CsSc₂ThTe₂(001) surface in Amm2, same orientation, cut at a different position by r2SCAN → surface formation energy 0.4 J/m2
Sc₄Ir₇As₆(211) surface in Im3̄m by r2SCAN → surface formation energy 1.1 J/m2
BaTiO3 in C2221, (001) surface by r2SCAN → surface formation energy 0.9 J/m2
Cs₃MgI₅(111) surface in I4/mcm by r²SCAN+rVV10 → surface formation energy 0.2 J/m2